| Formula | Space group | System | Functional | Remark | Result |
|---|---|---|---|---|---|
| thermal ALD of Ti5Si3 on Si/Ti-terminated Ti5Si3(0001) from Ti(CH3CH(CH3)O)4, then SiH3N(CH3)2 | - | doses: 10 Pa for 2 s then 100 Pa for 10 s, with 5 s purges | a mean-field microkinetic model on rev-vdW-DF2 (worse than guessing on published processes) | this model missed its lab check; the model has no sink for the precursor's carbon, so any that stays limits growth; no growth of Ti5Si3, with solid SiC favoured; that may be false, as this functional puts deposition too far uphill | net Si deposition per ALD cycle at 300 °C 0.00 atoms/nm²; net Ti deposition per ALD cycle at 300 °C 0.00 atoms/nm²; net Si deposition per ALD cycle at 400 °C 0.00 atoms/nm²; net Ti deposition per ALD cycle at 400 °C 0.00 atoms/nm² |
| a-GaZnO (Ga:Zn = 1:5) | - | Zn atom (bonded to 3 O; to 4 O without the defect; 2.60 Å from the defect) at an O vacancy (charge 0; the missing O was bonded to 5 Zn; nearest metals Zn at 1.9 Å, Zn at 2.0 Å, Zn at 2.1 Å, Zn at 2.4 Å and Zn at 2.6 Å) | DFT-r2SCAN | not checked against measurements; a learned potential made the glass; with the core hole its sign may differ | initial-state ΔBE(Zn 1s) vs. the Zn mean in the defect-free film 0.90 eV; ΔEB(Zn 1s, initial state) with respect to the same site in the defect-free cell 0.38 eV |
| an O vacancy near the interface of amorphous SiO2 on monolayer MoS2 | - | 2.5 Å into the amorphous SiO2 from interface 1, total charge 0, reaction: Si-Si + NH3 → Si-NH2 + H-Si | HISS | one path at one site in one model; not checked against measurements | energy of the initial state with respect to the neutral site plus free NH3 -0.68 eV; apparent reaction barrier measured from the isolated neutral site and gaseous NH3 0.76 eV; final-state energy relative to the isolated neutral site and gas-phase NH3 -2.19 eV |
| a free-standing (110) film of 10 cation layers cut from zinc blende (F-43m) ZnO | - | indexed on a 4.5 × 4.5 × 4.5 Å cell, 2×2 cell, with 3 H2O taken up on each face per 58 Å² cell | PBEsol on r²SCAN+rVV10 geometries | the same calculation in r2SCAN+rVV10 missed its lab check | E_surf (mean of both faces, relative to the crystal and free H2O at 0 K) 0.05 J m⁻²; ΔE per adsorbed H2O with respect to the clean film (negative when adsorption is favored) -1.200 eV |
| amorphous In-Ga oxide (In:Ga = 2:1) | - | O atom (bonded to 4 In; 2.66 Å from the defect) at interstitial H (charge -1; as a hydroxyl; nearest metals In at 2.5 Å, In at 2.7 Å, In at 2.7 Å, In at 2.7 Å and In at 2.8 Å) | LAK on r²SCAN geometries | such values missed their lab check; a learned potential made the glass; metals trap two of the electrons, and in HSE06 such forms are almost never as stable as charge +1; includes a lasting rearrangement of the glass; the sign means little, as η is near 1 | NQCC C_Q for ¹⁷O -2.31 MHz |
| non-crystalline In2O3 | - | O atom (bonded to 4 In; 1.70 Å from the defect) at an O vacancy (charge +2; the missing O was bonded to 3 In; nearest metals In at 2.0 Å, In at 2.1 Å, In at 2.2 Å, In at 3.4 Å and In at 3.6 Å) | LAK on r²SCAN geometries | such values missed their lab check; a learned potential made the glass | NQCC C_Q for ¹⁷O -2.56 MHz |
| single H atom inserted into amorphous Ru72B28 | - | in one cell, at the most stable site, with nearby atoms Ru 1.80, Ru 1.91, Ru 1.98, Ru 2.07 Å away, without zero-point energy | RPBE on rescaled r²SCAN geometries | the same calculation in r2SCAN missed its lab check on diffusion barriers; a learned potential made the glass | lowest site solution energy per atom referenced to gaseous H2 0.07 eV |
| W-for-Ru substitution at the Σ9 (221)[1-10] STGB of CsCl-type RuAl | - | substituting on the most open Ru site, one solute atom per 0.80 nm² | DFT-r2SCAN | not checked against measurements | segregation energy from substitutional solution in the RuAl bulk (negative when the solute is bound) 0.44 eV |
| B1 magnesia | - | Pd-for-Mg substitution, charge +2, no free-carrier scattering, 1e20 defects/cm³ | PBEsol (partly with r²SCAN force constants) + T-matrix and Boltzmann transport | the same calculation in r2SCAN missed its lab check on dopants that give free carriers; the defect's scattering is probably a little low | lattice thermal conductivity κL at room temperature for a boundary mean free path of 20 nm 16.4 W m-1 K-1; lattice thermal conductivity κL at room temperature for a boundary mean free path of 100 nm 24.6 W m-1 K-1; lattice thermal conductivity κL at room temperature for a boundary mean free path of 1000 nm 32.1 W m-1 K-1 |
| zinc-blende gallium(III) arsenide | - | Ga-on-As antisite defect neighboring a B-for-Ga substitution, charge -1, spin 1/2, about Cs symmetry, nucleus: Ga with 1 B at 2.12 Å and 3 Ga at 2.43 to 2.54 Å, part of the defect and with the most spin | DFT-HSE06 | the isotropic part lacks core polarization | isotropic hyperfine parameter a(⁶⁹Ga) -31.4 MHz; axial hyperfine coupling constant b of ⁶⁹Ga (with A∥ = a + 2b) 69.2 MHz |
| bare Ta(110) | - | ordered monolayer of the phosphonic acid C18H39O3P (R-PO(OH)2 → RPO3* + H2, R = octadecyl), 5.21 molecules per nm², 2 per cell | BEEF-vdW on rev-vdW-DF2 geometries | not checked against measurements | ΔE_rxn per molecule (vs uncoated surface + gas, negative if favourable) -4.19 eV; work function of the surface without the monolayer 5.01 eV |
| rhombohedral lanthanum aluminum oxide | R-3c | Br-for-O substitution, in the growth that favours it most, with chemical potentials relative to the elements of -2.8 eV for Br and -5.45 eV for O | r²SCAN with HSE06 band edges | not converged with the cell's size; not checked against measurements | formation energy (charge +1, Fermi level at VBM) 1.54 eV; ΔHf (EF = E_VBM + Eg/2) 4.20 eV |
| glassy WO3 | - | one H2 molecule | r²SCAN on r²SCAN+rVV10 geometries | not checked against measurements; a learned potential made the glass; its cells are open ones, with large voids; in some cells a structure isn't fully relaxed | energy of solution at the energetically preferred site (w.r.t. the free gas, negative means bound, median of 3 model cells) -0.07 eV |
| a 6-atom Zn cluster on β-Si3N4(10-10) with 4.5 NH2 and 4.5 NH per nm² | - | unreacted with the surface | r²SCAN+rVV10 | this method missed its lab check; a lower structure may have been missed; the flat form may be barely stable, or a saddle | E(heaped or upright) − E(flat-lying) -1.66 eV |
| otherwise chlorine-terminated Si(001)-2×1 surface | - | reaction SnCl2(g) → SnCl2* (addition to dangling bonds; the Sn atom bridges the two sites) at the two atoms of one dimer (bare Ge and bare Ge), 2.36 nm² cell | RPBE//r²SCAN+rVV10 | not checked against measurements; one of the step's bonds has already formed | E(pre-reaction complex) − E(surface) − E(gas-phase reactant) -0.01 eV |
| single Al adatom at an Ti-substituted A-type step of Al(111), with every second edge atom replaced by Ti | - | - | transition-state theory on PBEsol | the same calculation in r2SCAN+rVV10 missed its lab check on barriers; probably depends on the cell's size; the added element's arrangement is assumed | intralayer hop rate per path on the terrace, 25 °C 1.3e+08 s⁻¹; intralayer hop rate per path on the terrace, 100 °C 1.1e+09 s⁻¹; intralayer hop rate per path on the terrace, 250 °C 1.4e+10 s⁻¹; intralayer hop rate per path on the terrace, 400 °C 5.7e+10 s⁻¹ |
| ZnInGaO4 (IGZO) | R3m | S-for-O substitution, on the 3a site with 1 Ga + 3 Zn neighbours at a mean 1.98 Å, in the growth that favours it most, with chemical potentials relative to the elements of -0.54 eV for S and -1.85 eV for O | r²SCAN with HSE06 band edges | an unsure finite-size correction; not checked against measurements | formation energy (charge +6, Fermi level at VBM) -4.71 eV |
| a-La2O3/a-HfO2 interface with a nearby oxygen vacancy | - | 1.3 Å into the amorphous HfO2 from interface 1, at a site bonded to 3 Hf + 1 La | TASK | one site in one model; a metastable level in HSE06; the same calculation in HSE06 missed its lab check | (0/-1) charge transition level above the a-La2O3 VBM 3.75 eV |
| cubic rocksalt (B1) AlN with gallium and yttrium substituting 8.33% and 8.33% of the cations, respectively | - | stress-free, one quasi-random Al40Ga4Y4N48 cell | r²SCAN+rVV10 | - | mean Bader net atomic charge on aluminum 2.53 e; mean Bader net atomic charge on yttrium 1.98 e; mean Bader net atomic charge on gallium 1.74 e; mean Bader net atomic charge on nitrogen -2.42 e |
| CF3C(O)CC(CF)O* → CF3C(O)CCO* + CF* on Rh(100) | - | - | optB88-vdW//rev-vdW-DF2 | not checked against measurements | ΔE of reaction with adsorbates at infinite separation -0.39 eV |
| monoclinic HfO2 | P21/c | Lu on Hf's site next to Ta on Hf's site, in its lowest form at each charge | DD-r²SCAN | not checked against measurements | relaxation volume at charge +1, Fermi level at the top of the valence band 1.1 Å^3; ΔV_rel (q = +1, EF = EC) 2.4 Å^3 |
| zinc-blende AlAs | F-43m | C on As's site next to a vacancy of As, charge +2, Cs symmetry | HSE06 at r²SCAN's lattice | the structure may be metastable in r2SCAN | mean C–Al distance over 3 neighbors of the defect C atom in a 64-site cell with one k-point 1.999 Å |
| amorphous In-Ga-Zn oxide (In:Ga:Zn = 5:1:3) | - | Zn atom (with a share of the trapped electrons; neighbours O at 1.95, 1.99 and 2.05 Å; nearest metal In at 2.54 Å; 4.71 Å from the defect) at interstitial H (charge -1; as a hydroxyl; nearest metals Zn at 2.3 Å, In at 2.6 Å, Ga at 2.8 Å, In at 2.9 Å and Zn at 3.0 Å) | DFT-r2SCAN | such values missed their lab check; a learned potential made the glass; it may ionize in a larger cell; metals trap two of the electrons, and in HSE06 such forms are almost never as stable as charge +1 | ⁶⁷Zn NQCC (C_Q) 10.2 MHz; quadrupole asymmetry parameter η 0.84 |
| beta-Ga2O3 | C2/m | Cl on O's site next to Zn on Ga's site, charge +1, spin 1/2, on the Ga site with 4 O at a mean 1.84 Å and the O site with 3 Ga at a mean 1.91 Å, about C1 symmetry, nucleus: Ga with 6 O at 1.92 to 2.08 Å, 2.01 Å from the atom with the most spin | DFT-HSE06 | the isotropic part lacks core polarization | ⁶⁹Ga principal hyperfine coupling constant (smallest in magnitude) -47.8 MHz; intermediate-magnitude principal value of the ⁶⁹Ga hyperfine tensor -48.1 MHz; ⁶⁹Ga A-tensor eigenvalue of largest magnitude -48.4 MHz |